First-principles data

When the (100) surface of MgMnCu2S4 (I-42m) (5.3-Å-thick slab) is calculated with PBEsol, the work function is 4.88 eV. We ran LDA on the (110) surface of Ti2FeIr (Fm-3m) (4.3-Å-thick slab) and found that its work function is 4.06 eV.